DFT results

Calculations on Ga₃La₄Sn (Pmm2, #25) with r²SCAN yield a lattice parameter along the a axis of 4.301 angstrom, a b-axis lattice constant of 4.673 angstrom, a lattice constant c of 11.64 angstrom, a density ρ of 6.271 g/cm³ and an average nearest-neighbor distance ⟨d_NN⟩ of 2.999 angstrom.
With HSE, we obtain for BaO₆PtRu (P3̄1c, #163) a magnetization M of 0.22 μ_B/atom.
With HSE, we obtain for ordered Ge₀.₁₂₅Si₀.₈₇₅ (R3̄m, #166) (under biaxial strain of +0.8% in the (0001) plane) a V/N of 21.9 Å³/atom.
With GLLB-SC, we obtain for AlCsS₂ (C2/c, #15) (-1.5% uniaxial strain parallel to [010]) an average electron effective mass of 0.37 m0.
With SevenNet-0 (machine-learned potential), we obtain for SrTa2Sb2O11 (Cm) a V/N of 16.0 Å³/atom.
Calculations on Li₂LuS₄Y (I4̄m2, #119) with r2SCAN-L yield a computed E_g (direct) of 2.259 eV.
Calculations on C4H9PO4S (Pc) (+1% uniaxial strain along [001]) with r2SCAN+rVV10 (remark: doubtful) yield an average electron effective mass of 3.12 m0.
With MACE-MPA-0 (machine-learned potential), we obtain for TaTi₂ (Fd3̄m, #227) (remark: without LO-TO splitting) a highest-frequency Γ mode without LO–TO splitting of 216 cm-1.